rhombohedral GaBiCa2O6 in No. 146 / DFT (r2SCAN) / formation enthalpy: -2.2 eV per atom
rhombohedral Pt2CsS3 in No. 166 / r2SCAN+rVV10 / B_0: 39 GPa
calcite-type FeBO3 / DFT (r2SCAN) / formation enthalpy: -2.1 eV per atom
Li2BaGeSe4 in I-42m / r2SCAN+rVV10 / V/N: 25 A^3/atom